DFT results

Formula	Space group	System	Functional	Remark	Mean distance from the Cd site to its 2 nearest neighbours [Å]
BaCdF₂Cl₂	R3̄m, no. 166	fixed BaHgF₂Cl₂ cell	GGA-PBEsol	doubtful	2.352